diffusive transport of gallium along the Cu(111)/TiN(111) coincidence interface (TiN terminated by N), domain-matched at 4:3 surface unit cells, 30° twist, TiN carrying strains of -2.4% and -2.4% / RPBE (remark: the same calculation in r2SCAN missed its lab check; an idealized interface) / vacancy-mediated migration barrier of substitutional Ga on Cu sites along [$\bar{1}$01], as an Ga–vacancy pair 0.50 eV / vacancy-mediated migration barrier of substitutional Ga on Cu sites along [1$\bar{2}$1], as an Ga–vacancy pair 0.50 eV